DFT results

compound; symmetry; system; theory; remark; surface energy [J/m²]
MnSrTeO6; P312; (11-20) surface, 7.6 Å thick layer; r2SCAN meta-GGA; -; 1.35
Zn2Mg3Sr4; C2/m; (110) surface, 17.0 Å thick layer; SG4; doubtful: it includes the strain energy of another functional's geometry; 0.70
Ga2NiRh3; P4/mmm; (110) surface, 4.2 Å thick layer; r2SCAN meta-GGA; -; 1.75
Pd5Fe2; C2/c; (001) surface, 10.5 Å thick layer; PET-OMat-S (machine-learned potential); -; 1.72
ZnNi2Mn; Fm-3m; (110) surface, 4.0 Å thick layer; HISS; doubtful: it includes the strain energy of another functional's geometry; 1.53
YIrPtSi2; P4/nmm; (100) surface, 10.2 Å film; r2SCAN+D3(BJ)-ATM; doubtful: it includes the strain energy of another functional's geometry; 2.05
Ir4Ru5; I4/mmm; (100) surface, 16.1 Å thick layer; HSE06 hybrid DFT; doubtful: it includes the strain energy of another functional's geometry; 3.38
KClF2; R-3m; (11-20) surface, 6.5 Å film; SCAN+rVV10; doubtful: it includes the strain energy of another functional's geometry; 0.22
Al3Ni2CoRu2; R3m; (11-20) surface, 4.1 Å thick layer; HSE06 hybrid DFT; doubtful: it includes the strain energy of another functional's geometry; 2.15
NiY6Br10; P-1; (010) surface, 8.1 Å thick layer; MACE-MPA-0 (machine-learned potential); -; 0.07
CrB-type manganese monoboride; -; (100) surface, 5.8 Å thick layer; SOGGA; doubtful: it includes the strain energy of another functional's geometry; 4.21
AgZrHf; I4mm; (100) surface, 8.0 Å thick layer; HSE06 hybrid DFT; doubtful: it includes the strain energy of another functional's geometry; 1.96
Al2CuNi; R3m; (11-20) surface, 5.5 Å thick layer; r2SCAN meta-GGA; -; 1.44
AuCsTeSe2; C2/c; (001) surface, 14.5 Å thick layer; PET-OMat-S (machine-learned potential); -; 0.06
BiAu2BaSb; P4/nmm; (100) surface, 9.9 Å thick layer; WC; doubtful: it includes the strain energy of another functional's geometry; 0.58
ScLa4; I4/mmm; (101) surface, 7.2 Å thick layer; DFT (PBEsol); -; 1.00
PdMgF6; R-3; (10-10) surface, 7.2 Å thick layer; DFT-LDA; doubtful: it includes the strain energy of another functional's geometry; 1.40
Co2BaGe2; I4/mmm; (100) surface, 5.9 Å thick layer; HSE06 hybrid DFT; doubtful: it includes the strain energy of another functional's geometry; 1.20
InNb5; P4/mmm; (110) surface, 9.6 Å thick layer; HSE06 hybrid DFT; doubtful: it includes the strain energy of another functional's geometry; 2.13
PdYAs2; P4/nmm; (101) surface, 11.1 Å thick layer; BLYP; doubtful: it includes the strain energy of another functional's geometry; 0.55
Al2InNP2; I-4m2; (100) surface, 9.4 Å thick layer; HSE06 hybrid DFT; -; 0.69
PdTi5; P4/mmm; (110) surface, 6.1 Å thick layer; r2SCAN meta-GGA; -; 1.83
NiTi; Pnma; (001) surface, 10.1 Å film; MEAM (force field); -; 2.70
HNiOCl; R3m; (010) surface, 9.7 Å thick layer; HISS; doubtful: it includes the strain energy of another functional's geometry; 0.32
Ni3La3Ge2; Cmcm; (110) surface, 7.8 Å thick layer; BEEF-vdW; doubtful: it includes the strain energy of another functional's geometry; 1.07
CuHf3; P4/mmm; (110) surface, 8.8 Å thick layer; rev-vdW-DF2; doubtful: it includes the strain energy of another functional's geometry; 2.01
MoGaO4F; P4/nmm; (001) surface, 8.0 Å thick layer; DFT (PBEsol); -; 0.24
Ag4Pd5; I4/mmm; (100) surface, 4.2 Å thick layer; r2SCAN meta-GGA; -; 1.59
RhRu5Ta6; C2/m; (100) surface, 6.2 Å thick layer; PET-OMat-S (machine-learned potential); -; 2.76
Pt5Ir4; I4/mmm; (100) surface, 8.2 Å thick layer; HSE06 hybrid DFT; doubtful: it includes the strain energy of another functional's geometry; 2.31
Ir3Ni7; C2/m; (110) surface, 10.4 Å film; SevenNet-l3i5 (machine-learned potential); -; 2.85
AuPdPt4; P4/mmm; (110) surface, 7.9 Å thick layer; DFT (PBEsol); -; 2.03